bare Cu<sub>2</sub>O(111) surface, surface Cu atom (bonded to 2 O, and to Si of the adsorbate; 0.3 Å below the adsorbate-free surface's top heavy atom) beside reacted Si2H6 (split into SiH3 (on Cu and O) and SiH3 (on Cu)), coverage 0.81 per nm² | r²SCAN ΔSCF on r²SCAN+rVV10 geometries (remark: its lab check passed, but had no case like this; another termination may be more stable; the surface is metastable, as it has a lower form; includes a rearrangement of the slab; other products may be lower; less sure for a transition metal in a compound) | core-level Cu 2p3/2 binding-energy shift (relative to the substrate's own line) 0.37 eV | initial-state part of the Cu 2p3/2 shift (relative to the substrate's own line) -0.08 eV | final-state (screening) part of the Cu 2p3/2 shift (relative to the substrate's own line) 0.45 eV